Computed values

Cu2O(100) model of the Cu native oxide, with 5.6 bridging OH sites per nm², reaction Ru(EtCp)2 → C14H17Ru* + H* (by C-H scission, and then H2O leaves to the gas; Ru(EtCp)2 = bis(ethylcyclopentadienyl)ruthenium) at a full inhibitor layer of 3-hexyne (bound by hexyne + H* → C6H11*; 2.8 per nm²), less one molecule per cell,, simulation cell cross-section 1.43 nm² by r2SCAN+rVV10 → Bader charge on the reacting Cu atom in the transition state 0.56 e, Bader charge on the reacting O atom in the transition state -1.18 e, Bader charge on the reacting C atom in the transition state -0.43 e, Bader charge on the reacting H atom in the transition state 0.47 e
clean (110) surface of tungsten, reaction C8H18O3P* + H2O → OctPO3H2 + OH* at a full inhibitor layer of octylphosphonic acid (bound by OctPO3H2 → PC8H18O3* + ½ H2; 5.4 per nm²), simulation cell cross-section 1.48 nm² by rev-vdW-DF2//r2SCAN+rVV10 (remark: r2SCAN+rVV10 missed its lab check on layers' densities and losses) → reaction barrier from the adsorbed state 0.55 eV, transition-state energy referenced to the reactants at infinite separation 0.11 eV, final-state energy with products adsorbed, relative to reactants at infinite separation -0.01 eV, reaction energy from the separated reactants to the separated products 2.03 eV, product desorption energy 2.04 eV
amorphous HfO2 (6.7 OH/nm²) after the reaction Mo(C6H6)2 → Mo(C6H6)* + C6H6, H2 adsorbed, simulation cell cross-section 1.19 nm² by HSE06-D3(BJ)//r2SCAN+rVV10 (remark: not checked against measurements; one patch of a glass that a learned potential made; the precursor's own reaction is doubtful; the reference surface relaxed to a lower form) → adsorption energy of the intact molecule, negative when bound -0.14 eV
α-cristobalite SiO2(101) slab terminated with NH2 at 4.9 groups/nm², methoxo(methyl)bis(methylcyclopentadienyl)hafnium adsorbed, 1.63 nm² periodic slab, gas held at 10 Pa by transition-state theory on rev-vdW-DF2//r2SCAN+rVV10 (remark: not checked against measurements; the slab has a lower form; the surface is metastable, as it has a lower form) → lg θeq for molecular adsorption at 250 °C, with no reactions considered -7.7
clean (111) surface of copper, tetrakis(dimethylamido)hafnium adsorbed on a full inhibitor layer of isopropanol (bound by iPrOH → C3H7O* + ½ H2; 3.4 per nm²), less one molecule per cell,, 1.48 nm² periodic slab, gas held at 10 Pa by transition-state theory on r2SCAN+rVV10 (remark: not checked against measurements; with estimated vibrations) → lg θeq for molecular adsorption at 250 °C, with no reactions considered -6.5
amorphous Si3N4 with 4.3 NH2 and 4.3 NH per nm², reaction [C8H18O3P]* + Mo(CO)6 → [C8H18O3P]Mo(CO)5* + CO at a full inhibitor layer of octylphosphonic acid (bound by OctPO3H2 + NH2* → PC8H18O3* + NH3; 4.3 per nm²), 1.16 nm² cell, gas at 10 Pa by transition-state theory on rev-vdW-DF2//r2SCAN+rVV10 (remark: not checked against measurements; from a constrained structure, not a true saddle; its edge-sharing tetrahedra may be unusually reactive; one patch of a glass that a learned potential made; the slab has a lower form; with estimated vibrations) → activation energy of the reaction from the adsorbed state, from the local Arrhenius slope at 250 °C 4.70 eV, common logarithm of the forward reaction rate coefficient (per second, from the adsorbed state) at 250 °C -33.0, base-10 logarithm of the reactive sticking coefficient, 250 °C -46.8
clean TiN(100) surface, tricarbonyl(trimethylenemethane)ruthenium adsorbed on a full inhibitor layer of diethyl disulfide (bound by Et2S2 → 2 C2H5S*; 2.8 per nm²), less one molecule per cell,, 1.78 nm² periodic slab, gas held at 10 Pa by transition-state theory on r2SCAN+rVV10 (remark: not checked against measurements; with estimated vibrations) → lg θeq for molecular adsorption at 250 °C, with no reactions considered -5.5
wurtzite CoO(0001) with 5.7 bridging OH per nm² (a model of cobalt's native oxide), reaction O-H* + Mo(C6H6)2 → O-Mo(C6H6)(C6H6·H)*, 1.40 nm² cell by optB88-vdW//r2SCAN+rVV10 (remark: not checked against measurements; a structure isn't fully relaxed; this method nearly closes the oxide's gap) → ΔE_rxn (separated reactants → adsorbed products, surface annealed) -0.42 eV